Compound; Symmetry; System; Method; Remark; Electron effective mass m* [m_e]
C₇H₁₁NO₅; #2; -2% uniaxial strain along [010]; rVV10; doubtful; 8.16
SeO2; P212121; +3.6% shear strain between [100] and [001]; rev-vdW-DF2; doubtful; 0.86
ScIn₂AlN₄; #123; -; SCAN; -; 0.15
CaInAlSe4; I-4; -; DFT-PBEsol; doubtful: it relaxed to a cell whose proportions differ from the given one's by over 8%; 0.25
Pb₄H₆Cl₁₀Si₄; #2; -1.2% uniaxial strain along [100]; DFT (LDA); -; 1.10
RhSeBr; #156; -; DFT (LDA); -; 0.52
La₂Si₂O₇; #12; -; DFT-r2SCAN; -; 0.67
YAu3O6; C2/m; -; DFT-r2SCAN; -; 2.26
Cl; #61; at 4 GPa; r2SCAN+D3(BJ); -; 0.97
C₄H₆I₂N₂Zn; #63; at 2 GPa; HSE06+D3(BJ); -; 1.00
Pb₄MgS₃Se₂; #107; +4.5% shear strain between [100] and [001]; DFT-PBEsol; -; 0.26
PtS2Cl6; P-1; at 4 GPa; rev-vdW-DF2; -; 0.59
Ba₂BO₃Br; #150; -; DFT-r2SCAN; -; 0.52
Rb2SeCl4Br2; I4/mmm; -; DFT (LDA); -; 0.52
CsKTeSe; #156; -; sX-LDA; -; 0.30
Y6WS12; R-3; -; DFT-HSE06; -; 0.83